Calculated properties

1. NH2/NH-terminated a-Si3N4, reconstructed, then dosed with HF at 6.9 nm⁻², recoil ejection of SiF2 from the surface, kick along the outward normal to the group SiF2 as a whole, which has 2 Si-N bonds to the surface and whose Si lies 3.41 Å below the highest atom, 1.16 nm² cell at 0 K: DFT-r2SCAN (remark: a learned potential made the glass) mean length of its Si-N bonds to the surface before the kick 1.69 Å, mean Si-F bond length within the group before the kick 1.58 Å, summed Bader atomic charges of the moiety before the momentum kick 1.49 e, initial Bader charge of the Si recoil atom 3.18 e, mean Bader charge on the bonded N neighbors before the kick -2.15 e